| crystal | symmetry | system | method | remark | result |
|---|---|---|---|---|---|
| FeCo4Al3 | P4/mmm | (110) surface, 10.0 Å film | DFT (LDA) | - | WF 4.92 eV |
| Ca2PtGe2 | C2/m | neutral Pt monovacancy (V_Pt), 30-atom simulation cell, with respect to the elemental phases | DFT-PBEsol | - | formation energy 2.45 eV |
| Ag4In | R-3m | (10-11) face, 7.7 Å slab | HSE12s | - | density of states within about 0.2 eV of the Fermi energy 0.300 states/eV per atom |
| Pt2Zn3Sn2 | P63/mmc | Mg substituting for Sn, 1 in 12 | hybrid DFT (HSE06) | - | density of states within about 0.4 eV of the Fermi energy 0.251 states/eV per atom |
| Hf3Te2 | I4/mmm | Au on the Hf site (Au_Hf) (13-fold site), 1-in-15 replacement | hybrid DFT (HSE06) | - | density of states within about 0.4 eV of the Fermi energy 0.371 states/eV per atom |
| WMo2ReSe8 | Pm | 2D sheet, 1L nanosheet | PET-OMat-S (machine-learned potential) | doubtful: it includes the strain energy of another functional's geometry | formation enthalpy -0.52 eV/atom |
| WMoS2Te2 | P21/m | Sc substituting for Mo, 1 in 4 | r2SCAN+D3(BJ) | - | density of states within about 0.4 eV of the Fermi energy 0.337 states/eV per atom |
| Sc5Co4Sn | P4/mmm | (110) face, 6.5 Å slab | DFT (r2SCAN) | - | theoretical electronic band gap 0.00 eV |
| MnFeIr4Ga8 | C2/m | - | PET-OMat-S (machine-learned potential) | - | formation enthalpy -0.36 eV/atom |
| TiPd3 | I4/mmm | - | HSE12 | - | density of states within about 0.4 eV of the Fermi energy 0.287 states/eV per atom |
| WMoCrC3 | Amm2 | - | DFT (r2SCAN) | - | incompressibility 366 GPa |
| CuAl11 | C2/m | - | N12 | - | density of states within about 0.4 eV of the Fermi energy 0.384 states/eV per atom |
| RbCuC2 | P42/mmc | K substituting for Rb, 1 in 8 | MACE-MPA-0 (machine-learned potential) | - | ΔE_sub 0.05 eV |
| Pd7Ge | Fm-3m | - | DFT (r2SCAN) | - | density of states within about 0.4 eV of the Fermi energy 1.091 states/eV per atom |
| Ca2MnBr6 | - | sheet | HSE12s | - | electron affinity (EA) 2.54 eV |
| MgAg2SiSe4 | I-42m | Cu on the Ag site (Cu_Ag), dopant: Cu, 10% | hybrid DFT (HSE06) | - | theoretical widest band gap in the vicinity of the Fermi level 1.830 eV; theoretical electronic gap between occupied and empty levels 1.830 eV |
| Zr2TiSnS2Se6 | P1 | - | DFT (LDA) | doubtful: it includes the strain energy of another functional's geometry | formation enthalpy -1.05 eV/atom |
| Ba2TlNbO6 | R-3 | neutral Tl-on-Ba antisite (Tl_Ba), 30-atom host supercell | DFT (r2SCAN) | - | theoretical widest band gap in the vicinity of the Fermi level 1.103 eV; theoretical electronic gap between occupied and empty levels 0.122 eV |
| D019 Ti3Al | - | Mg on the Al site (Mg_Al), 1-in-6 replacement | DFT (r2SCAN) | - | lattice constant a 5.775 Å; cell parameter along the c axis 4.649 Å; average of the 12 shortest interatomic distances from the doping site 2.904 Å; ΔV_atom/V_atom 1.349 % |
| Cu2HgGeS2Te2 | Fmm2 | (110) face, 8.7 Å slab | DFT (LDA) | doubtful: the cells may differ in a second way, such as a distortion that only some of them made, so their differences needn't come from the stated change | ionization potential (IP) 4.81 eV |
| Ta2MoRh9 | P4/mmm | neutral Mo-on-Ta antisite (Mo_Ta), 48-atom simulation cell, with respect to the elemental phases | hybrid DFT (HSE06) | doubtful: it includes the strain energy of another functional's geometry | formation energy 2.31 eV |
| HgGeF6 | R-3 | Ag on the Hg site (Ag_Hg), 1-in-4 replacement | DFT-PBEsol | - | total magnetic moment per cell 1 μ_B; largest on-site spin moment 0.590 μ_B |
| Ti4SnPN2 | P-6m2 | (11-20) face, 6.2 Å slab | rev-vdW-DF2 | doubtful: it includes the strain energy of another functional's geometry | surface formation energy 1.95 J m⁻² |
| LiLa2FeO6 | R-3 | Se on the Fe site (Se_Fe), 1-in-4 replacement | r2SCAN+rVV10 | not the ground state | total magnetic moment per cell 8 μ_B; largest on-site spin moment 2.209 μ_B |